Calculated properties

With DFT (LDA), we obtain for La₂YC₃O₉F₃ (Amm2, #38) (remark: doubtful: it includes the strain energy of another functional's geometry) an E_mix (ref. LaCO₃F and YCO₃F, both P6̄2m) of 7.048 meV atom⁻¹.